{"formula": "Ba3Cu2AgO6", "sg": "C2/m, No. 12", "xc": "r2SCAN meta-GGA", "density of states within about 0.4 eV of the Fermi energy [states/eV per atom]": 0.180, "maximum zone-centre vibrational frequency of the computational cell [cm⁻¹]": 473.1, "mixing energy relative to BaCuO2 and BaAgO2 in the P4/mmm structure [meV per atom]": -13.55}
{"formula": "Mg3CdSe4", "sg": "P-4m2", "xc": "PBE0-1/3", "lowest zone-centre optic mode frequency (negative when imaginary) [cm⁻¹]": 49.51}
{"formula": "Ca3SiO5", "sg": "P-43m, No. 215", "xc": "DFT (PBEsol)", "calculated smallest direct gap [eV]": 3.359}
{"formula": "HoCo3B2", "sg": "P6/mmm, No. 191", "xc": "DFT (PBEsol)", "remark": "doubtful: the cells may be in different spin or electronic states, so their differences needn't come from the stated change", "density of states within about 0.2 eV of the Fermi energy [states/eV per atom]": 1.558, "spin polarisation in the vicinity of the Fermi level [%]": -70.88, "highest spin moment of any atom [Bohr magnetons]": 3.747, "observed": "HoCo3B2 (phase not stated): ordered moment 5.08 μB (for Ho, 4.5 K, neutron diffraction)"}